Calculated properties

[HISS] Pt2Sn3(11-20) surface (R-3c, No. 167), 10.2 Å slab (remark: doubtful: it includes the strain energy of another functional's geometry): γ_surf = 1.1 J/m^2
[DFT-r2SCAN] Y2SSe2(010) surface (Immm, No. 71), 11.2 Å slab: γ_surf = 0.5 J/m^2
[DFT-r2SCAN] Co2PtNi2(110) surface (I4/mmm, No. 139), 7.3 Å slab: total magnetic moment per atom = 1.1 μB/atom
[DFT-PBEsol] VCu3O6 (Cmc21, No. 36) (remark: without LO-TO splitting): highest Γ-point phonon frequency = 916 cm-1
[PET-OMat-S (machine-learned potential)] Y3Au2Ag3 (P-62m, No. 189): VRH shear modulus G = 27.19 GPa, Young's modulus (Voigt–Reuss–Hill average) = 72.50 GPa, elastic constant C11 = 110.5 GPa, elastic constant C12 = 54.47 GPa, elastic constant C13 = 58.35 GPa, elastic constant C33 = 91.83 GPa
[MVS] blue gold (AuIn2), indium-site silver (Ag_In), 3.12% Ag-doped (remark: doubtful): DOS near E_F (about ±0.4 eV) = 0.346 states/eV per atom
[MS1] KScSeTe (R3m, No. 160), neutral tellurium vacancy (V_Te), 28-atom supercell, elemental reference states (remark: doubtful: it includes the strain energy of another functional's geometry): E_form = 3.6 eV
[vdW-DF3-opt1] Hf2TiSiC4 (P3m1, No. 156) (remark: doubtful: it includes the strain energy of another functional's geometry): ΔH_f = -0.2 eV per atom
[optPBE-vdW] YAgAl (P31m), Mg substituting for Ag (next to 6 Al and 3 Y), 1 in 9: DOS near E_F (about ±0.4 eV) = 0.592 states/eV per atom
[DFT-r2SCAN] VWFe2, (110)-oriented slab, roughly 8 angstroms thick: WF = 4.8 eV
[DFT-HSE06] ZnIr2Se4 (I41/amd, No. 141), selenium-site antimony (Sb_Se), sublattice concentration 1/16: computed largest energy gap near the Fermi level = 0.998 eV, computed energy of the lowest unoccupied state relative to the highest occupied state = 0.000 eV
[SevenNet-0 (machine-learned potential)] Fe6BSiGe (P-6, No. 174): VRH shear modulus G = 61.39 GPa, Young's modulus (Voigt–Reuss–Hill average) = 164.4 GPa, Γ-point frequency of the computational cell's topmost phonon branch = 549.4 cm-1, polycrystalline Poisson's ratio ν (Hill average) = 0.339, polycrystalline longitudinal sound velocity = 5.773 km s⁻¹, aggregate shear-wave velocity V_S = 2.849 km s⁻¹